Simulation summary

Crystal; Space group; System; Functional; d(Ge–Ge) (most elongated Ge–Ge bond, shear strain γ = 0%) [angstrom]; d(Ge–Ge) (most elongated Ge–Ge bond, shear strain γ = 1.4%) [angstrom]; d(Ge–Ge) (most elongated Ge–Ge bond, shear strain γ = 3.5%) [angstrom]; d(Ge–Ge) (most elongated Ge–Ge bond, shear strain γ = 7%) [angstrom]; d(Ge–Ge) (most elongated Ge–Ge bond, shear strain γ = 10.5%) [angstrom]; d(Ge–Ge) (most elongated Ge–Ge bond, shear strain γ = 14%) [angstrom]
Ge; No. 227; ordered Se-for-Ge substitution (1 per 16 Ge sites), neutral Ge15Se cell of symmetry F-43m, in shear on (111) along [11-2], other stresses relaxed; DFT-r2SCAN; 2.455; 2.458; 2.466; 2.479; 2.490; 2.500